[DD-PBE0 on HSE06 geometries] C (carbon) (Fd-3m), substitutional cadmium dopant, charge 0, spin 1, about C3v symmetry, nucleus: C with 4 C at 1.50 to 1.57 Å, 1.5 Å from the atom with the most spin, mean of 6 alike: isotropic ¹³C hyperfine coupling a = -6.99 MHz, axial ¹³C hyperfine coupling b (A∥ = a + 2b) = 0.95 MHz, net spin on the atom (in its Voronoi cell) = 0.009 electrons
[r2SCAN on HSE06 geometries] 4H-SiC (P63mc), interstitial Mo, 4H polytype, charge +3, spin 3/2, about C3v symmetry, nucleus: C with 4 Si at 1.84 to 1.90 Å, 3.97 Å from the atom with the most spin, mean of 3 alike (remark: the ground state is unsure; in a test radical the isotropic part was over 25% off the all-electron value): isotropic ¹³C hyperfine coupling a = 5.13 MHz, axial ¹³C hyperfine coupling b (A∥ = a + 2b) = 0.94 MHz